Q: What does r2SCAN with a full core hole give for an O atom (of a hydroxyl; neighbours Ga at 1.89 Å (which has 4 O), Ga at 2.03 Å (6 O); H at 0.974 Å; 0.97 Å from the defect) at interstitial H (charge +1; as a hydroxyl; nearest metals Ga at 2.3 Å, Ga at 2.5 Å, Ga at 2.5 Å, Ga at 2.7 Å and Ga at 3.2 Å) in amorphous In-Ga oxide (In:Ga = 1:5) (remark: such values missed their lab check; a learned potential made the glass)?
A: The oxygen K-edge absorption threshold shift ΔE relative to the same atom in the absence of the defect is 1.89 eV and the O K-edge XAS spectral centroid relative to that of the same atom in the absence of the defect is 0.78 eV.

Q: What does HSE06 ΔSCF on r2SCAN+rVV10 geometries give for a surface Ga atom (bonded to 3 O, and to F of the adsorbate; 0.1 Å above the adsorbate-free surface's top heavy atom) beside reacted WF6 (split into F5W (on Ga and O) and F (on Ga)) on bare β-Ga2O3(010) (coverage 0.73 per nm²) (remark: its lab check passed, but had no case like this; the surface is metastable, as it has a lower form; other products may be lower)?
A: The Ga 2p3/2 binding energy shift relative to the substrate peak is -0.64 eV.

Task: estimate the BEEF-vdW on rescaled rev-vdW-DF2 geometries result for Sc_Ru in Ru(101̄0) (site depth 4.6 Å) (remark: the same calculation in rev-vdW-DF2 missed its lab check on pure metals).
Answer: E_f(Sc_Ru) with respect to solid Sc and Ru -0.41 eV

Q: What does B3LYP-D4/C-PCM give for the NH₃-assisted Si(NHSiH₃)(NH₂)₂-NHSiH₃ + H2O reaction (aqueous Si–N cleavage, silicon nitride cluster model) (3 further explicit waters, etchant at 1 mol/L, associative path) (remark: this method missed its lab check; ωB97M-V's Si-N barriers are far below those from measured etch rates)?
A: The free energy rise between the two structures that determine the ωB97M-V barrier (25 °C) is 76.7 kJ mol⁻¹.